First-principles data

r2SCAN gives an O atom (of a hydroxyl; neighbours Zn at 1.96 Å (which has 5 O), Zn at 2.05 Å (4 O), In at 2.25 Å (5 O); H at 0.976 Å; 0.98 Å from the defect) at interstitial H (charge +1; as a hydroxyl; nearest metals Zn at 2.3 Å, Zn at 2.5 Å, In at 2.7 Å, Zn at 2.7 Å and In at 2.9 Å) in amorphous ternary oxide containing indium and zinc in a mole ratio of 1 to 1 (remark: such values missed their lab check; a learned potential made the glass; includes a lasting rearrangement of the glass) a ¹⁷O quadrupole coupling C_Q (eQV_zz/h) of -5.54 MHz and an EFG tensor asymmetry of 0.47. RPBE//rev-vdW-DF2 gives Rh(cyclo[C(CH2)CHCHCHCH]) adsorbed on Rh(211) (remark: the same calculation in rev-vdW-DF2 missed its lab check) an energy of formation from Rh(s), CH₄(g) and H₂(g) of 6.51 eV. harmonic transition-state theory on r2SCAN+rVV10//rev-vdW-DF2 gives TiCl₃(ads) → TiCl₂(ads) + Cl(ads) on TiSi₂(111) (C54 phase, Si termination, Si precoverage 13.2 nm⁻²) (in-plane cell area 1.36 nm²) (remark: the same calculation in rev-vdW-DF2 missed its lab check on clean surfaces' barriers; the surface itself rearranges; an adsorbed state may be short-lived; the search may have missed a lower arrangement of the layer) a log10 of the backward rate constant in site⁻¹ s⁻¹ at 300 °C and unit coverages of 0.5. ωB97X-D3(BJ) gives the product complex of the gas-phase abstraction Cu(acac)2 + OH → Cu(CH3C(O)CHC(CH2)O)(acac) + H2O (triplet; acac: acetylacetonate) a carbon–hydrogen distance for the bond that the reaction cleaves of 2.89 Å, a Mayer bond order of the C–H bond broken in the reaction of 0.00, an O–H distance (bond formed in the reaction) of 0.97 Å and a bond order (Mayer) of the O–H bond formed on going from reactants to products of 1.01. HSE06 on r2SCAN geometries predicts that an O atom (bonded to 2 In and 1 Ga; 2.49 Å from the defect) at interstitial H (charge -1; as H on metal; nearest metals Zn at 1.7 Å, Zn at 1.8 Å, In at 2.1 Å, In at 3.1 Å and In at 3.3 Å) in amorphous In-Ga-Zn oxide (In:Ga:Zn = 2:1:1) (remark: such values missed their lab check; a learned potential made the glass; usually not the lowest form at this charge) has a ¹⁷O quadrupole coupling C_Q (eQV_zz/h) of 4.74 MHz. ωB97M-V/SMD//B3LYP-D4 gives the first transition state in the aqueous cleavage of the Si-Si bond of Si(OSiH3)(SiH3)(OH)-SiH3 (a cluster model of silicon with oxygen) by F⁻ (3 further explicit waters, etchant at 1 mol/L, associative path; at this point: Si-F forms) a Si(central)–Si(leaving) Wiberg index of 0.92, a q_IAO(central Si) of 1.08 e, a q_IAO(leaving Si) of 0.34 e and a Si-F WBO (bond being formed) of 0.08. ωB97M-V//ωB97X-D3(BJ) gives gaseous Zr(NH2) (name: amidozirconium) (remark: a ground state's spin is unsure) a spin multiplicity of the ground state of 2. ωB97X-D3(BJ) gives gas-phase ligand exchange between TaBr₅ and AlCl₃ to form TaBr₄Cl and AlBrCl₂ a Ta–Cl internuclear separation for the new bond in the first-listed product of 2.31 Å, a Mayer bond order of the new Ta-Cl bond in the first product of 1.17, a Hirshfeld charge of Ta in the first product of 0.50 e, a new Al–Br bond length in the second product of 2.22 Å, a MBO of the newly formed Al–Br bond in product 2 of 1.27 and a q_Hirshfeld(Al) in product 2 of 0.51 e. RPBE predicts that Sc_Si-V_Si pair in scandium monosilicide (Cmcm) (remark: not checked against measurements) has a pairing energy for Si vacancy and Sc on Si's site (energy cost of separating the pair) of 1.15 eV. rev-vdW-DF2//r2SCAN+rVV10 gives the reaction [C5H14NSi]* + Ru(acac)2(CO)2 → acac* + [C5H14NSi]Ru(acac)(CO)2* (Ru(acac)2(CO)2 = bis(acetylacetonato)dicarbonylruthenium) at a full inhibitor layer of (dimethylamino)trimethylsilane (bound by SiMe3(NMe2) → SiC5H14N* + ½ H2; 1.9 per nm²) on bare ruthenium(0001) (A = 1.57 nm² per cell) (remark: not checked against measurements; from a constrained structure, not a true saddle) a ΔE‡ relative to the separated reactants of 3.65 eV and an activation energy Ea referenced to the adsorbed state of 4.48 eV. LC-ωPBE-D3(BJ)/SMD//B3LYP-D4 gives the aqueous cleavage of the Sn-O bond of Sn(OH)3-OGa(OH)2(H2O) (a cluster model of an oxide of In, Ga, Zn or Sn, such as IGZO or ITO) by HCl (3 additional explicit water molecules, 1 M preassociated etchant, incoming ligand binds to the metal first) (remark: this method missed its lab check; the change with temperature is unreliable; the metal has fewer neighbors than in many solids, so may react far more easily than its film; the metal may hold too few waters; ωB97M-V's barriers on metals are below measured ones; forms with a further bridge, which can be much lower, were left out) a base-10 logarithm of the per-bond Eyring rate in s⁻¹ at 80 °C and a pre-associated etchant concentration of 1 mol L⁻¹ of 5.5. r2SCAN+rVV10 predicts that the etch step (*Si)2(*SiCl)SiCl + H2O(g) → (*Si)2SiCl(OH) + *SiHCl (H2O breaking the Si-Si dimer bond) on Si(100)(2×1) with two Cl atoms per dimer (one on each Si) (simulation cell of 1.18 nm²) has a change in outward dipole moment per cell from the initial surface to the transition state of 0.20 e Å, a net charge on the reacting O atom at the transition state from Hirshfeld population analysis of -0.15 e, a net charge on the reacting H atom at the transition state from Hirshfeld population analysis of 0.06 e and a Δμz per cell (surface with adsorbed products − initial surface, z pointing out of the surface) of 0.16 e Å. HISS + transition-state theory with a kT/h prefactor gives an O vacancy near the interface of nitrided SiO2 on Si(001) (1.2 Å into the amorphous SiO2 from interface 1, total charge 0, reaction: Si-Si + H2 → Si-H + H-Si) (remark: one path at one site in one model; not checked against measurements) a log10 of the ZPE-corrected forward rate constant in s⁻¹ at 125 °C of -18.9, a log10 of the ZPE-corrected forward rate constant in s⁻¹ at 400 °C of -5.7, a log10 of the reverse-reaction rate per second with zero-point vibrational energy correction, 125 °C of -16.5 and a log10 of the reverse-reaction rate per second with zero-point vibrational energy correction, 400 °C of -4.3. r2SCAN + Landauer transport gives the CsCl-type NiAl(110) / C54 TiSi2(001) junction (bottom-to-top sequence, commensurate at 8:5 surface unit cells, largest strain 1.9%, close-packed rows of consecutive crystals misoriented by 24°, indexed with a < b < c) (remark: this method missed its lab check on sharp joins of pure metals; an idealized interface) a specific resistance of 2.71 fΩ m², an average electron backscattering probability at the interface for incidence from the lower NiAl of 76.0 %, an average reflection probability of electrons arriving from the overlying TiSi₂ of 55.6 % and an area-normalised Landauer conductance, G/A of 0.2428 ×10¹⁵ S/m². transition-state theory on r2SCAN+rVV10 predicts that the reaction Si-O + HF → Si-F + H-O of one molecule with one Si-O bond in porous organosilicate glass (SiCOH) with two methyl groups to three Si (modelled as Si27C18O45H54) (at one 1.64 Å bond picked for a low transition state, with the attacked Si bonded to 3 O and 1 C, and the leaving O to 2 Si at an angle of 128° to the bond) (remark: not checked against measurements; the glass is a bond-switching model; no tunnelling or back reaction) has a lg A at 900 °C (prefactor A in s⁻¹, incl. ZPVE contribution) of 12.5. BEEF-vdW on rescaled rev-vdW-DF2 geometries predicts that substitutional Mo at the Ir site 4.4 Å below the Al/Ir-terminated IrAl(110) surface (remark: the same calculation in rev-vdW-DF2 missed its lab check on pure metals) has a substitution energy E_sub (Mo on the Ir site, elemental solid reference states) of 2.10 eV. HSE06-D3(BJ)//r2SCAN+rVV10 predicts that the reaction O-H* + Mo(NtBu)2(NMe2)2 → O-Mo(NtBu)2(NMe2)* + HNMe2 (Mo(NtBu)2(NMe2)2 = bis(tert-butylimido)bis(dimethylamido)molybdenum) at a full inhibitor layer of bis(dimethylamino)dimethylsilane (bound by SiMe2(NMe2)2 + H* → SiC4H12N* + C2H7N; 1.8 per nm²), less one molecule per cell, on amorphous Al₂O₃ surface with an OH density of 7.2 nm⁻² (A = 1.11 nm² per cell) (remark: not checked against measurements; one patch of a glass that a learned potential made; the slab has a lower form; the top may be a constrained point on the way into the layer) has a ΔE‡ relative to the separated reactants of -0.72 eV and a change in transition-state energy on inhibition, inhibited minus uninhibited, most favourable site on each surface of 0.49 eV. harmonic transition-state theory on r2SCAN+rVV10//rev-vdW-DF2 predicts that the reaction CCO* → CO* + C* on Mo(321) (remark: the same calculation in rev-vdW-DF2 missed its lab check on barriers) has a log10 of the rate constant of the forward reaction in s⁻¹ at 200 °C of 2.9, a log10 of the rate constant of the forward reaction in s⁻¹ at 300 °C of 4.7, a log10 of the rate constant of the forward reaction in s⁻¹ at 400 °C of 6.0 and a log10 of the backward rate constant in site⁻¹ s⁻¹ at 300 °C and unit coverages of 4.3. transition-state theory on ωB97M-V//r2SCAN+rVV10 predicts that the reaction C4H9S* + H2 → BuSH + H* at a full inhibitor layer of butanethiol (bound by BuSH + OH* → C4H9S* + H2O; 3.3 per nm²) on amorphous HfO₂ surface with an OH density of 6.7 nm⁻² (1.19 nm² surface unit cell, gas-phase pressure of 10 Pa) (remark: r2SCAN+rVV10 missed its lab check on layers' densities and losses; one patch of a glass that a learned potential made) has an Arrhenius activation energy Ea with the adsorbed state as initial state, T = 250 °C of 1.87 eV, a log10 k_fwd (k_fwd in s⁻¹, adsorbed reactant) at 250 °C of -7.5, a log10 of the backward rate constant (s⁻¹) at 250 °C of 11.7 and a lg of the reactive collision probability at the surface at 250 °C of -20.6. r2SCAN+rVV10 predicts that one Cs atom on free-standing monolayer h-BN with a 21.8° tilt boundary of pentagons and heptagons, with B-B bonds (where it lands from below) (remark: this method missed its lab check) has a z coordinate relative to the sheet's mid-plane of -2.71 Å. r2SCAN with HSE06 band edges predicts that an As-on-N substitution in sinoite (disilicon dinitride oxide) (remark: the host's gap may be too narrow; the carriers probably lie mostly on the host's atoms) has an E(0/2-) - E_VBM of 5.59 eV and an E_CBM - E(0/2-) of 1.03 eV. r2SCAN predicts that an O atom (bonded to 1 Ga and 2 Zn; 3.36 Å from the defect) at an O vacancy (charge +2; the missing O was bonded to 1 Ga and 2 Zn; nearest metals Zn at 2.5 Å, Zn at 2.5 Å, Ga at 2.9 Å, Ga at 3.1 Å and Ga at 3.4 Å) in amorphous ternary oxide containing gallium and zinc in a mole ratio of 1 to 2 (remark: such values missed their lab check; a learned potential made the glass; includes a lasting rearrangement of the glass) has a ¹⁷O quadrupole coupling C_Q (eQV_zz/h) of 5.06 MHz and an EFG tensor asymmetry of 0.12. ωB97M-V//ωB97X-D3(BJ) predicts that the pre-reactive complex for the silylation reaction MoCl₄ + SiH₂Cl₂ → Mo(SiHCl₂)Cl₃ + HCl in the gas phase (spin multiplicity 3) (remark: not checked against measurements) has a H(298 K) − ΣH(free reactants, 298 K) of -16.9 kJ mol⁻¹. B2GP-PLYP-D3(BJ)//ωB97X-D3(BJ) predicts that gaseous Ru(dmpd)2 (name: bis(2,4-dimethylpentadienyl)ruthenium) (remark: not checked against measurements; the ion is at best metastable) has an adiabatic EA with rearrangement of the anion of -0.38 eV and a VDE of the rearranged anion of 1.26 eV.